DFT results

formula & space group & system & method & remark & result & measured \\
\hline
rhombohedral Pd(0001) slab & R-3m, No. 166 & 6.8 Å film & MS1 & - & surface energy 1.41 J/m² & Pd (fcc, Fm-3m): mean surface energy = 2.1 J/m² \\
ThCr2Si2-type Ru$_{2}$BaAs$_{2}$(101) slab & I4/mmm, No. 139 & 3.9 Å film & vdW-DF & - & ionization potential 3.88 eV & - \\
rhombohedral Mo$_{6}$Nb(0001) slab & R-3m, No. 166 & 6.4 Å film & r²SCAN & - & work function 3.86 eV & - \\
monoclinic In$_{6}$PSb$_{5}$(100) slab & C2, No. 5 & 6.8 Å film & MS-PBEl & - & calculated band gap 0.40 eV & - \\
SrLaCoH6 & F-43m & (110) surface, 10.3 Å film & PBEsol+SOC & - & work function 2.88 eV & - \\
NaH3O2 & Pbca & sheet, 2 layers & HSE06+D3 & - & height between the outermost atoms 10.72 Å; mean spacing of the layers 5.710 Å & - \\
cubic Ba$_{2}$PoMnO$_{6}$ & Fm-3m, No. 225 & neutral Mn-on-Po antisite defect, 40-atom cell & TM & not the ground state & net spin moment of the cell 15 μB; largest spin moment on one atom 2.942 μB & - \\
WFe$_{2}$ Laves phase & - & Hf replacing W, 8.33% Hf & r²SCAN & - & density of states within about 0.4 eV of the Fermi level 0.930 states/eV per atom; spin polarisation near the Fermi level -3.42 %; net spin moment of the cell 54.72 μB; largest spin moment on one atom 2.426 μB & - \\
tetragonal ZnPd$_{14}$Sc & P4/mmm, No. 123 & neutral vacant Pd site (site 5 of 5), 32-atom cell & optB88-vdW & - & density of states within about 0.4 eV of the Fermi level 1.075 states/eV per atom & - \\
rhombohedral Ga$_{4}$BAs$_{3}$Sb$_{2}$(11-20) slab & R3m, No. 160 & 8.0 Å film & PBEsol & - & calculated band gap 0.49 eV & - \\
trigonal Zn$_{6}$SSe$_{2}$Te$_{3}$ & P3m1, No. 156 & - & HSE06 & - & calculated widest gap near the Fermi level 1.460 eV; calculated gap between filled and empty levels 1.460 eV & - \\
LaZrN2 & R-3m & C substituting for N, 1 in 14 & HSE06 & - & density of states within about 0.4 eV of the Fermi level 0.223 states/eV per atom & - \\